K4U3TiO12 (space group I4/mmm)
functional: r2SCAN+U shifted to the HSE06 gap
refractive index n (λ → ∞): 2.08
electronic dielectric constant: 4.34
n(589 nm): 2.15
Δn (long-wavelength limit): 0.009
Δn at 589 nm: 0.011
Abbe number V_d: 21

monoclinic SbBO₃ (space group Cc)
functional: r2SCAN+rVV10 shifted to the HSE06 gap
refractive index n (λ → ∞): 1.89
electronic dielectric constant: 3.58
n(589 nm): 1.94
Δn (long-wavelength limit): 0.117
Δn at 589 nm: 0.131
Abbe number V_d: 30